Calculated properties

[DFT-r2SCAN] Na2UTe2O10 (space group C2/m): formation energy from the elements = -1.87 eV per atom
[DFT-PBE] ordered Cs2.5Na0.5S (space group I4/mcm, #140): magnetization M = 0.00 Bohr magnetons per atom